Simulation summary

| formula | space group | system | theory | remark | result | experiment |
|---|---|---|---|---|---|---|
| Al4PAs3 | Amm2 | - | r2SCAN | - | theoretical widest DOS gap near the Fermi level EF 1.649 eV; theoretical energy gap between occupied and unoccupied states 1.649 eV | - |
| HfTi2Se6 | - | neutral Ti vacancy in a sheet, 36-atom cell | PBEsol | - | workfunction 5.88 eV | - |
| rhombohedral VF3 | R-3c, rhombohedral | - | r2SCAN | - | formation energy -3.29 eV atom⁻¹ | formation enthalpy -1297 kJ/mol (298.15 K) |
| manganosite (MnO) | - | (001) surface, 8.9 Å film | PBE | not the ground state | specific surface energy 0.51 J m-2 | - |
| orthorhombic TaMo(100) slab | Cmmm, orthorhombic | 11.2 Å film | PBEsol | - | workfunction 3.99 eV | - |
| MnI2 | P-3m1 | sheet, 3 layers | rev-vdW-DF2 | not the ground state | electron affinity 4.63 eV | - |
| monoclinic InGaO3 | C2/m | F substituting for O (site 3 of 3), 8.33% F | PBEsol | - | lattice parameter a 13.10 angstrom; cell parameter along the b axis 3.257 angstrom; c lattice constant 6.068 angstrom; average distance from the dopant atom to the nearest neighboring atom 1.944 angstrom; change in cell volume per atom 2.848 % | - |
| Ga2Al3As4Sb | Cm | Mg substituting for Al (next to 3 As and 1 Sb), 1 in 9 | RPBE | - | theoretical widest DOS gap near the Fermi level EF 0.587 eV; theoretical energy gap between occupied and unoccupied states 0.000 eV | - |
| L12 MnNi3(111) slab | - | 8.1 Å film | PBEsol | - | workfunction 4.95 eV | - |
| BaSrInTaO6 | I4/mmm | - | PBEsol | doubtful: it includes the strain energy of another functional's geometry | formation energy -2.66 eV atom⁻¹ | - |
| orthorhombic SrAg2(110) slab | Imma, orthorhombic | 10.3 Å film | PBE+D3(BJ) | doubtful: it includes the strain energy of another functional's geometry | specific surface energy 1.01 J m-2 | - |
| monoclinic HfTi5N6 | P2/m, monoclinic | W dopant on a Ti site (site 3 of 3), 20% W | LDA | - | density of states N(E) averaged over approximately EF ± 0.4 eV 0.379 states/eV per atom | - |
| GeIn2Te4 | R-3m | - | LDA (VWN) | doubtful: the result may owe much to the strain of another method's geometry | density of states N(E) averaged over approximately EF ± 0.2 eV 0.253 states/eV per atom | - |
| Zr2SSe2Te | P3m1 | I substituting for Te (site 2 of 2), 1 in 8 | PBE+D3(BJ) | - | density of states N(E) averaged over approximately EF ± 0.4 eV 0.445 states/eV per atom | - |
| rhombohedral InGaZnO4(11-20) slab | R3m, rhombohedral | 6.7 Å film | HSE06@PBE | - | IP 7.67 eV | - |
| trigonal NbMoN2 | P3m1, trigonal | - | r2SCAN | - | density of states N(E) averaged over approximately EF ± 0.4 eV 0.312 states/eV per atom | - |